Computed values

Within r2SCAN+U, NbVO4 (space group C2/c, #15) is found to have a distance between the nearest niobium and oxygen atoms of 1.94 Å and a distance between the nearest vanadium and oxygen atoms of 1.95 Å.
Zr2VGe2 (space group P4/mbm, #127) was studied in r²SCAN, where its dNN(Ge–Ge) equals 2.58 Å, its distance between the nearest vanadium and germanium atoms equals 2.66 Å and its distance between the nearest zirconium and germanium atoms equals 2.69 Å.